First-principles data

With r²SCAN+U+rVV10, we obtain for Cu6LuO8 (Fm-3m) a shear modulus of 45 GPa and a Young's modulus of 123 GPa.
Calculations on Mo7HfCr8F48 (R-3) with r²SCAN+U yield a density of 4.32 g/cm³, an energy above competing phases of 20 meV/atom and a states at Fermi level of 0.15 per eV per atom.
With r²SCAN+U, we obtain for Cr15Ca16TeO48 (P-1) an energy of formation of -2.62 eV/atom.
Calculations on the 12R-AlNaCs2F6 (01-12) surface with DFT (r2SCAN) yield a surface energy of 0.31 J/m2.
Calculations on Cr on Cd's site in CdSiN2 (Pna21) with the study of a defect in HSE06 (with r²SCAN's lattice and size correction) yield a defect's donor level by HSE06, below the conduction-band bottom of 1.39 eV and a defect's deepest level by HSE06, from the nearer band edge of 1.39 eV.
Calculations on CrY2SbO7 (Imma) with DFT (r2SCAN) yield a density of 5.82 g/cm³, an energy above competing phases of -9 meV/atom and a cohesive energy of 6.01 eV/atom.
Calculations on the (010) surface of P2Te2O9 (Cc) with DD-RSH-CAM, as a correction to r²SCAN (remark: a learned potential puts a cut that couldn't be used 0.10 J/m² lower) yield an electron affinity by DD-RSH-CAM of 3.43 eV and an ionisation energy by DD-RSH-CAM at the most stable face of 9.97 eV.
Calculations on the Zn2Si2As3P (11-1) surface (C2) with band alignment in G0W0 (on r²SCAN's bands) (remark: about 0.3 eV less on a face of like energy) yield an ionisation energy by G0W0 of 5.93 eV and an electron affinity by G0W0 at the most stable face of 4.01 eV.